Simulation summary

an N vacancy near the interface of SiO2 on Si3N4, 1.8 Å into the amorphous Si3N4 from interface 1 by HISS (remark: one site in one model; a metastable level in HSE06; the defect moves or rebonds away from this site; the same calculation in HSE06 missed its lab check) → transition level above valence band of amorphous Si3N4 (+1/0) 2.96 eV, transition level above valence band of amorphous Si3N4 (0/-1) 3.07 eV